Q: What does DFT (PBEsol) give for tungsten phosphide [P-6m2] (10 GPa)?
A: The density of states within about 0.2 eV of the Fermi level is 0.354 states/eV per atom and the mean Fermi velocity is 7.254 10⁵ m/s.

Task: estimate the optB88-vdW result for PtOS [P4/nmm].
Answer: density of states within about 0.2 eV of the Fermi level 0.617 states/eV per atom

Task: estimate the DFT (PBEsol) result for SnReTe<sub>4</sub> [P-6m2].
Answer: density of states within about 0.2 eV of the Fermi level 0.680 states/eV per atom

Q: What does optB88-vdW give for FeCoPtNi [Pmmm] (ε<sub>biax</sub> = +1.6% in the (010) plane)?
A: The density of states within about 0.2 eV of the Fermi level is 0.746 states/eV per atom, the mean Fermi velocity is 3.533 10⁵ m/s, the spin polarisation near the Fermi level is -50.60 %, the largest spin moment on one atom is 2.946 μB, the energy relative to the unstrained cell is 3.483 meV/atom and the mean in-plane stress, positive in tension is 2.857 GPa.

Task: estimate the SCAN result for Ta<sub>2</sub>W<sub>2</sub>CN<sub>3</sub> [Imm2] (uniaxial strain ε = +2.4% along [100]).
Answer: density of states within about 0.2 eV of the Fermi level 0.233 states/eV per atom

Task: estimate the PBE+D3(BJ) result for MgCuPBr [R3m] (constrained to the MgCuPCl lattice).
Answer: density of states within about 0.2 eV of the Fermi level 0.285 states/eV per atom and mean Fermi velocity 5.801 10⁵ m/s

Task: estimate the DFT (PBEsol) result for TaSnTe<sub>4</sub> [P3m1].
Answer: density of states within about 0.2 eV of the Fermi level 0.780 states/eV per atom

Task: estimate the DFT (PBE) result for Mn<sub>3</sub>Fe<sub>3</sub>GaBi [P-6m2] (uniaxial strain ε = -3% along [0001]).
Answer: density of states within about 0.2 eV of the Fermi level 0.777 states/eV per atom, spin polarisation near the Fermi level 21.06 %, largest spin moment on one atom 1.978 μB, energy relative to the unstrained cell 7.953 meV/atom and uniaxial stress, positive in tension -6.762 GPa

Task: estimate the DFT-LDA result for zinc tin nitride [P-6m2].
Answer: density of states within about 0.2 eV of the Fermi level 0.264 states/eV per atom

Task: estimate the DFT (PBE) result for Cu<sub>3</sub>SbTe<sub>4</sub> [R3m] (1.5 GPa).
Answer: density of states within about 0.2 eV of the Fermi level 0.566 states/eV per atom

Task: estimate the DFT (r2SCAN) result for PdNi [C2/m].
Answer: density of states within about 0.2 eV of the Fermi level 0.923 states/eV per atom, spin polarisation near the Fermi level -70.36 % and largest spin moment on one atom 0.985 μB

Task: estimate the DFT (PBEsol) result for TaNbCN [P3m1].
Answer: density of states within about 0.2 eV of the Fermi level 0.506 states/eV per atom and mean Fermi velocity 3.844 10⁵ m/s

Task: estimate the DFT-LDA result for B2 NiMn [Pm-3m].
Answer: density of states within about 0.2 eV of the Fermi level 0.936 states/eV per atom, mean Fermi velocity 3.038 10⁵ m/s, spin polarisation near the Fermi level -44.99 % and largest spin moment on one atom 3.242 μB

Q: What does DFT (PBE) give for LiMg [P-6m2]?
A: The density of states within about 0.2 eV of the Fermi level is 0.484 states/eV per atom and the mean Fermi velocity is 8.220 10⁵ m/s.

Task: estimate the DFT (PBE) result for HgZnGaSb<sub>2</sub> [P2/m] (2 GPa).
Answer: density of states within about 0.2 eV of the Fermi level 0.397 states/eV per atom

Q: What does vdW-DF give for omega-titanium (6 GPa)?
A: The density of states within about 0.2 eV of the Fermi level is 0.988 states/eV per atom.

Task: estimate the DFT (PBEsol) result for TiVS<sub>2</sub>Se<sub>2</sub> [P2/m].
Answer: density of states within about 0.2 eV of the Fermi level 0.607 states/eV per atom and largest spin moment on one atom 0.000 μB

Q: What does RPBE give for rock-salt TaC [Fm-3m]?
A: The density of states within about 0.2 eV of the Fermi level is 0.319 states/eV per atom and the mean Fermi velocity is 9.540 10⁵ m/s.

Q: What does DFT-LDA give for MgPd<sub>3</sub> [Cmmm] (uniaxial strain ε = -3.6% along [001]) (remark: doubtful: the average over energy may be far from the value at the Fermi level itself, and can even change the other way)?
A: The density of states within about 0.2 eV of the Fermi level is 0.750 states/eV per atom and the mean Fermi velocity is 4.026 10⁵ m/s.

Task: estimate the DFT (PBE) result for ScInGa<sub>2</sub>Se<sub>6</sub> [P-3m1] (remark: doubtful).
Answer: density of states within about 0.2 eV of the Fermi level 0.354 states/eV per atom

Q: What does DFT (PBE) give for V8CN [P4/mmm] (at 6 GPa)?
A: The density of states within about 0.2 eV of the Fermi level is 1.259 states/eV per atom.

Task: estimate the revTPSS result for NbMoN<sub>2</sub> [P4/mmm].
Answer: density of states within about 0.2 eV of the Fermi level 0.608 states/eV per atom and mean Fermi velocity 5.361 10⁵ m/s

Task: estimate the DFT (PBEsol) result for FePtPdNi [Pmmm].
Answer: density of states within about 0.2 eV of the Fermi level 0.888 states/eV per atom, spin polarisation near the Fermi level -54.53 % and largest spin moment on one atom 3.120 μB

Q: What does DFT (PBEsol) give for AgCu<sub>2</sub>Al [F-43m] (6 GPa)?
A: The density of states within about 0.2 eV of the Fermi level is 0.256 states/eV per atom and the mean Fermi velocity is 12.61 10⁵ m/s.